[BLYP] Ta6CN2 (P-31m, trigonal): volume = 14.1 Å³/atom
[r²SCAN] Rh5Pt (Cmmm, orthorhombic): lowest optical phonon at the zone centre (negative if imaginary) = 132.6 cm⁻¹
[SevenNet-0 (machine-learned potential)] MgSbAs (I212121): shear modulus (Hill average) = 9.69 GPa, Young's modulus (Hill average) = 26.51 GPa, highest zone-centre vibration of the computed cell = 243.0 cm⁻¹, energy of mixing from MgAs2 and MgSb2 in the I4122 structure = -19.32 meV/atom, Poisson's ratio (Hill average) = 0.368, longitudinal speed of sound in a polycrystal = 3.249 km/s
[PET-OMat-S (machine-learned potential)] Ca5NbO6 (C2/m, monoclinic), uniaxial strain ε = +1.2% along [100]: lowest optical phonon at the zone centre (negative if imaginary) = 147.9 cm⁻¹
[r²SCAN] Ta2W3Ni (R-3m, rhombohedral): volume = 16.1 Å³/atom
[optB88-vdW] Nb2WCN2 (Amm2, orthorhombic), shear strain of +3% between the [010] and [001] directions: computed band gap = 0.00 eV
[GGA-PBEsol] Ge7C (Cm, monoclinic), cell parameters taken from Si7C (remark: without LO-TO splitting): highest zone-center phonon frequency = 659 cm-1
[HSE06] Ba3Bi2 (R-3, rhombohedral): computed band gap = 0.27 eV
[GGA-PBEsol] Cu2MnGeS2Te2 (Fmm2, orthorhombic): formation energy = -0.18 eV/atom
[HSE06] Pt2Au3 (R-3m), +2% biaxial strain in the (0001) plane: density of states within about 0.2 eV of the Fermi level = 0.357 states/eV per atom, mean in-plane stress, positive in tension = 5.302 GPa
[r2SCAN+D3(BJ)] Li2BaSe2 (P-3m1, trigonal): formation energy = -1.78 eV/atom
[PET-MAD-S 1.6 (machine-learned potential)] AuBiO4 (I-4, tetragonal): volume = 15.6 Å³/atom
[AM05+U] GdLaON (P2/m, monoclinic): net magnetic moment = 1.75 μB/atom
[OFR2] In2Al4P3Sb3 (P3m1, trigonal) (remark: doubtful: it includes the strain energy of another functional's geometry): formation energy = -0.29 eV/atom
[TASK] Ga4AlSbAs4 (R3m, rhombohedral): hole mass (harmonic mean over directions) = 0.183 m_e
[HSEsol] ScAl3 (R-3m, rhombohedral): density of states within about 0.4 eV of the Fermi level = 0.268 states/eV per atom
[MS0] ordered In0.5Al0.5P (P-4m2, tetragonal), under an applied pressure of 2 GPa: volume = 22.5 Å³/atom
[HSE06] MgHgZn2Te4 (R3m, rhombohedral): computed band gap = 1.29 eV
[LDA] VCo3Al2 (P4/mmm, tetragonal), uniaxial strain ε = -1.2% along [001]: computed band gap = 0.00 eV
[DD-r2SCANH] β-Si3N4 (P63/m), +1% uniaxial strain along [0001]: computed band gap = 6.73 eV; vs experiment: unstrained Si3N4 (amorphous): band gap 5.0 eV (approximate value)
[r²SCAN] ZnMoN2 (P63/mmc, hexagonal), +1% biaxial (0001) strain at constant perpendicular cell length: energy relative to the unstrained cell = 4.358 meV/atom, mean in-plane stress, positive in tension = 7.083 GPa
[LAK] C2Si3 (Cm, monoclinic) (remark: doubtful: it includes the strain energy of another functional's geometry): formation energy = 0.64 eV/atom
[r2SCAN+rVV10] MoAgNi2 (I-4m2, tetragonal), cell parameters taken from MoRuNi2: density of states within about 0.2 eV of the Fermi level = 0.967 states/eV per atom, mean Fermi velocity = 2.418 10⁵ m/s, largest spin moment on one atom = 0.000 μB
[PBEsol+D3] Ag2CdPbS2Se2 (Fmm2, orthorhombic), shear strain of +3.6% between the [100] and [010] directions: density of states within about 0.2 eV of the Fermi level = 0.166 states/eV per atom